Relaxed structures from a DFT study of Ir(CO) adsorbed on Ir(100)

They can include metastable forms and reference structures, such as a clean host or a free molecule. Learned potentials proposed many of the starting structures, and made any amorphous part.

A slab (CIr81O), relaxed in rev-vdW-DF2 with the first 48 atoms held:
83
Lattice="10.9144 0 0 0 10.9144 0 0 0 25" pbc="T T F"
Ir 0 0 6
Ir 2.729 0 6
Ir 5.457 0 6
Ir 8.186 0 6
Ir 0 2.729 6
Ir 2.729 2.729 6
Ir 5.457 2.729 6
Ir 8.186 2.729 6
Ir 0 5.457 6
Ir 2.729 5.457 6
Ir 5.457 5.457 6
Ir 8.186 5.457 6
Ir 0 8.186 6
Ir 2.729 8.186 6
Ir 5.457 8.186 6
Ir 8.186 8.186 6
Ir 1.364 1.364 7.929
Ir 4.093 1.364 7.929
Ir 6.822 1.364 7.929
Ir 9.55 1.364 7.929
Ir 1.364 4.093 7.929
Ir 4.093 4.093 7.929
Ir 6.822 4.093 7.929
Ir 9.55 4.093 7.929
Ir 1.364 6.822 7.929
Ir 4.093 6.822 7.929
Ir 6.822 6.822 7.929
Ir 9.55 6.822 7.929
Ir 1.364 9.55 7.929
Ir 4.093 9.55 7.929
Ir 6.822 9.55 7.929
Ir 9.55 9.55 7.929
Ir 0 0 9.859
Ir 2.729 0 9.859
Ir 5.457 0 9.859
Ir 8.186 0 9.859
Ir 0 2.729 9.859
Ir 2.729 2.729 9.859
Ir 5.457 2.729 9.859
Ir 8.186 2.729 9.859
Ir 0 5.457 9.859
Ir 2.729 5.457 9.859
Ir 5.457 5.457 9.859
Ir 8.186 5.457 9.859
Ir 0 8.186 9.859
Ir 2.729 8.186 9.859
Ir 5.457 8.186 9.859
Ir 8.186 8.186 9.859
Ir 1.366 1.357 11.816
Ir 4.093 1.364 11.816
Ir 6.819 1.367 11.81
Ir 9.554 1.366 11.819
Ir 1.38 4.077 11.798
Ir 4.1 4.091 11.816
Ir 6.828 4.1 11.826
Ir 9.551 4.095 11.829
Ir 1.363 6.821 11.829
Ir 4.091 6.818 11.819
Ir 6.821 6.826 11.823
Ir 9.554 6.817 11.825
Ir 1.357 9.544 11.826
Ir 6.824 9.548 11.819
Ir 4.091 9.552 11.81
Ir 9.545 9.551 11.823
Ir 0.002 0.001 13.639
Ir 2.732 0 13.639
Ir 5.456 0.002 13.639
Ir 8.178 0.012 13.637
Ir 0.012 2.73 13.636
Ir 2.732 2.725 13.637
Ir 5.457 2.725 13.639
Ir 8.183 2.718 13.64
Ir 2.727 5.446 13.636
Ir 5.456 5.455 13.639
Ir 2.739 8.189 13.64
Ir 5.446 8.194 13.637
Ir 0.018 5.44 13.685
Ir 8.174 5.436 13.695
Ir 0.021 8.197 13.696
Ir 8.149 8.222 13.687
Ir 9.527 6.846 15.401
C 8.679 7.712 16.816
O 8.142 8.261 17.682

A slab (CIr81O), relaxed in rev-vdW-DF2 with the first 48 atoms held:
83
Lattice="10.9144 0 0 0 10.9144 0 0 0 25" pbc="T T F"
Ir 0 0 6
Ir 2.729 0 6
Ir 5.457 0 6
Ir 8.186 0 6
Ir 0 2.729 6
Ir 2.729 2.729 6
Ir 5.457 2.729 6
Ir 8.186 2.729 6
Ir 0 5.457 6
Ir 2.729 5.457 6
Ir 5.457 5.457 6
Ir 8.186 5.457 6
Ir 0 8.186 6
Ir 2.729 8.186 6
Ir 5.457 8.186 6
Ir 8.186 8.186 6
Ir 1.364 1.364 7.929
Ir 4.093 1.364 7.929
Ir 6.822 1.364 7.929
Ir 9.55 1.364 7.929
Ir 1.364 4.093 7.929
Ir 4.093 4.093 7.929
Ir 6.822 4.093 7.929
Ir 9.55 4.093 7.929
Ir 1.364 6.822 7.929
Ir 4.093 6.822 7.929
Ir 6.822 6.822 7.929
Ir 9.55 6.822 7.929
Ir 1.364 9.55 7.929
Ir 4.093 9.55 7.929
Ir 6.822 9.55 7.929
Ir 9.55 9.55 7.929
Ir 0 0 9.859
Ir 2.729 0 9.859
Ir 5.457 0 9.859
Ir 8.186 0 9.859
Ir 0 2.729 9.859
Ir 2.729 2.729 9.859
Ir 5.457 2.729 9.859
Ir 8.186 2.729 9.859
Ir 0 5.457 9.859
Ir 2.729 5.457 9.859
Ir 5.457 5.457 9.859
Ir 8.186 5.457 9.859
Ir 0 8.186 9.859
Ir 2.729 8.186 9.859
Ir 5.457 8.186 9.859
Ir 8.186 8.186 9.859
Ir 4.109 1.349 11.798
Ir 1.365 1.366 11.829
Ir 6.829 1.363 11.816
Ir 9.557 1.371 11.826
Ir 1.369 4.089 11.825
Ir 4.091 4.093 11.829
Ir 6.82 4.089 11.819
Ir 9.549 4.098 11.823
Ir 1.36 6.822 11.823
Ir 4.086 6.815 11.826
Ir 6.819 6.824 11.81
Ir 9.553 6.819 11.819
Ir 4.095 9.543 11.816
Ir 6.822 9.55 11.816
Ir 1.368 9.552 11.819
Ir 9.548 9.552 11.81
Ir 2.74 0.001 13.636
Ir 5.456 2.717 13.636
Ir 8.185 2.727 13.639
Ir 5.468 5.46 13.64
Ir 8.174 5.465 13.637
Ir 2.73 8.187 13.639
Ir 5.461 8.186 13.639
Ir 8.184 8.187 13.639
Ir 10.906 8.197 13.637
Ir 5.461 10.911 13.637
Ir 8.186 10.911 13.639
Ir 10.911 10.904 13.64
Ir 2.746 2.711 13.685
Ir 10.903 2.708 13.695
Ir 2.75 5.469 13.695
Ir 10.878 5.493 13.687
Ir 1.341 4.115 15.401
C 0.487 4.97 16.819
O 10.862 5.508 17.69

A slab (CIr81O), relaxed in rev-vdW-DF2 with the first 48 atoms held:
83
Lattice="10.9144 0 0 0 10.9144 0 0 0 25" pbc="T T F"
Ir 0 0 6
Ir 2.729 0 6
Ir 5.457 0 6
Ir 8.186 0 6
Ir 0 2.729 6
Ir 2.729 2.729 6
Ir 5.457 2.729 6
Ir 8.186 2.729 6
Ir 0 5.457 6
Ir 2.729 5.457 6
Ir 5.457 5.457 6
Ir 8.186 5.457 6
Ir 0 8.186 6
Ir 2.729 8.186 6
Ir 5.457 8.186 6
Ir 8.186 8.186 6
Ir 1.364 1.364 7.929
Ir 4.093 1.364 7.929
Ir 6.822 1.364 7.929
Ir 9.55 1.364 7.929
Ir 1.364 4.093 7.929
Ir 4.093 4.093 7.929
Ir 6.822 4.093 7.929
Ir 9.55 4.093 7.929
Ir 1.364 6.822 7.929
Ir 4.093 6.822 7.929
Ir 6.822 6.822 7.929
Ir 9.55 6.822 7.929
Ir 1.364 9.55 7.929
Ir 4.093 9.55 7.929
Ir 6.822 9.55 7.929
Ir 9.55 9.55 7.929
Ir 0 0 9.859
Ir 2.729 0 9.859
Ir 5.457 0 9.859
Ir 8.186 0 9.859
Ir 0 2.729 9.859
Ir 2.729 2.729 9.859
Ir 5.457 2.729 9.859
Ir 8.186 2.729 9.859
Ir 0 5.457 9.859
Ir 2.729 5.457 9.859
Ir 5.457 5.457 9.859
Ir 8.186 5.457 9.859
Ir 0 8.186 9.859
Ir 2.729 8.186 9.859
Ir 5.457 8.186 9.859
Ir 8.186 8.186 9.859
Ir 1.363 1.357 11.816
Ir 4.089 1.366 11.819
Ir 6.824 1.367 11.81
Ir 9.55 1.364 11.816
Ir 1.349 4.077 11.798
Ir 4.093 4.094 11.829
Ir 6.815 4.1 11.826
Ir 9.543 4.091 11.816
Ir 1.366 6.821 11.829
Ir 4.089 6.817 11.825
Ir 6.823 6.826 11.823
Ir 9.552 6.818 11.819
Ir 1.371 9.544 11.825
Ir 6.819 9.548 11.818
Ir 4.098 9.551 11.823
Ir 9.552 9.552 11.81
Ir 2.727 0.001 13.639
Ir 5.465 0.012 13.637
Ir 8.188 0.002 13.639
Ir 10.911 0 13.639
Ir 2.717 2.73 13.636
Ir 5.46 2.718 13.64
Ir 8.186 2.725 13.639
Ir 10.911 2.725 13.637
Ir 0.001 5.446 13.636
Ir 8.187 5.455 13.639
Ir 8.198 8.194 13.637
Ir 10.904 8.189 13.64
Ir 2.711 5.44 13.685
Ir 5.469 5.436 13.695
Ir 2.707 8.198 13.695
Ir 5.494 8.222 13.687
Ir 4.117 6.845 15.4
C 4.976 7.697 16.818
O 5.519 8.236 17.685

A slab (CIr81O), relaxed in rev-vdW-DF2 with the first 48 atoms held:
83
Lattice="10.9144 0 0 0 10.9144 0 0 0 25" pbc="T T F"
Ir 0 0 6
Ir 2.729 0 6
Ir 5.457 0 6
Ir 8.186 0 6
Ir 0 2.729 6
Ir 2.729 2.729 6
Ir 5.457 2.729 6
Ir 8.186 2.729 6
Ir 0 5.457 6
Ir 2.729 5.457 6
Ir 5.457 5.457 6
Ir 8.186 5.457 6
Ir 0 8.186 6
Ir 2.729 8.186 6
Ir 5.457 8.186 6
Ir 8.186 8.186 6
Ir 1.364 1.364 7.929
Ir 4.093 1.364 7.929
Ir 6.822 1.364 7.929
Ir 9.55 1.364 7.929
Ir 1.364 4.093 7.929
Ir 4.093 4.093 7.929
Ir 6.822 4.093 7.929
Ir 9.55 4.093 7.929
Ir 1.364 6.822 7.929
Ir 4.093 6.822 7.929
Ir 6.822 6.822 7.929
Ir 9.55 6.822 7.929
Ir 1.364 9.55 7.929
Ir 4.093 9.55 7.929
Ir 6.822 9.55 7.929
Ir 9.55 9.55 7.929
Ir 0 0 9.859
Ir 2.729 0 9.859
Ir 5.457 0 9.859
Ir 8.186 0 9.859
Ir 0 2.729 9.859
Ir 2.729 2.729 9.859
Ir 5.457 2.729 9.859
Ir 8.186 2.729 9.859
Ir 0 5.457 9.859
Ir 2.729 5.457 9.859
Ir 5.457 5.457 9.859
Ir 8.186 5.457 9.859
Ir 0 8.186 9.859
Ir 2.729 8.186 9.859
Ir 5.457 8.186 9.859
Ir 8.186 8.186 9.859
Ir 1.363 1.369 11.823
Ir 4.097 1.361 11.825
Ir 6.82 1.364 11.829
Ir 9.548 1.361 11.819
Ir 1.367 4.091 11.819
Ir 4.088 4.094 11.823
Ir 6.814 4.086 11.826
Ir 9.548 4.095 11.81
Ir 1.362 6.824 11.81
Ir 4.096 6.824 11.819
Ir 6.823 6.815 11.816
Ir 9.551 6.821 11.816
Ir 6.837 9.535 11.798
Ir 9.557 9.549 11.816
Ir 1.371 9.557 11.826
Ir 4.093 9.552 11.829
Ir 8.197 2.732 13.64
Ir 10.903 2.737 13.637
Ir 2.721 5.469 13.637
Ir 5.459 5.459 13.64
Ir 8.19 5.457 13.639
Ir 10.913 5.459 13.639
Ir 0 8.182 13.639
Ir 2.726 8.175 13.64
Ir 5.469 8.188 13.636
Ir 8.189 8.182 13.637
Ir -0.001 10.913 13.639
Ir 8.184 10.903 13.636
Ir 5.479 2.74 13.696
Ir 2.692 2.765 13.687
Ir 2.717 10.894 13.696
Ir 5.474 10.897 13.685
Ir 4.07 1.391 15.402
C 3.229 2.263 16.817
O 2.698 2.817 17.683

A slab (CIr81O), relaxed in rev-vdW-DF2 with the first 48 atoms held:
83
Lattice="10.9144 0 0 0 10.9144 0 0 0 25" pbc="T T F"
Ir 0 0 6
Ir 2.729 0 6
Ir 5.457 0 6
Ir 8.186 0 6
Ir 0 2.729 6
Ir 2.729 2.729 6
Ir 5.457 2.729 6
Ir 8.186 2.729 6
Ir 0 5.457 6
Ir 2.729 5.457 6
Ir 5.457 5.457 6
Ir 8.186 5.457 6
Ir 0 8.186 6
Ir 2.729 8.186 6
Ir 5.457 8.186 6
Ir 8.186 8.186 6
Ir 1.364 1.364 7.929
Ir 4.093 1.364 7.929
Ir 6.822 1.364 7.929
Ir 9.55 1.364 7.929
Ir 1.364 4.093 7.929
Ir 4.093 4.093 7.929
Ir 6.822 4.093 7.929
Ir 9.55 4.093 7.929
Ir 1.364 6.822 7.929
Ir 4.093 6.822 7.929
Ir 6.822 6.822 7.929
Ir 9.55 6.822 7.929
Ir 1.364 9.55 7.929
Ir 4.093 9.55 7.929
Ir 6.822 9.55 7.929
Ir 9.55 9.55 7.929
Ir 0 0 9.859
Ir 2.729 0 9.859
Ir 5.457 0 9.859
Ir 8.186 0 9.859
Ir 0 2.729 9.859
Ir 2.729 2.729 9.859
Ir 5.457 2.729 9.859
Ir 8.186 2.729 9.859
Ir 0 5.457 9.859
Ir 2.729 5.457 9.859
Ir 5.457 5.457 9.859
Ir 8.186 5.457 9.859
Ir 0 8.186 9.859
Ir 2.729 8.186 9.859
Ir 5.457 8.186 9.859
Ir 8.186 8.186 9.859
Ir 1.367 1.366 11.81
Ir 4.1 1.358 11.826
Ir 6.826 1.365 11.823
Ir 9.548 1.362 11.818
Ir 1.364 4.092 11.816
Ir 4.091 4.086 11.816
Ir 6.818 4.095 11.819
Ir 9.552 4.095 11.81
Ir 1.357 6.82 11.816
Ir 4.077 6.806 11.798
Ir 6.821 6.823 11.829
Ir 9.544 6.829 11.826
Ir 1.366 9.547 11.819
Ir 4.095 9.55 11.829
Ir 6.817 9.546 11.825
Ir 9.551 9.555 11.823
Ir 0.012 0.008 13.637
Ir 2.718 0.003 13.64
Ir 0.002 2.73 13.639
Ir 2.725 2.729 13.639
Ir 5.455 2.73 13.639
Ir 8.194 2.74 13.637
Ir 8.189 5.447 13.64
Ir 0 5.453 13.639
Ir 2.725 5.454 13.637
Ir 5.446 5.458 13.636
Ir 0.001 8.184 13.639
Ir 2.73 8.174 13.636
Ir 5.436 0.012 13.695
Ir 8.222 0.036 13.686
Ir 5.44 8.168 13.685
Ir 8.198 8.164 13.695
Ir 6.846 9.573 15.401
C 7.711 10.423 16.815
O 8.259 0.046 17.681
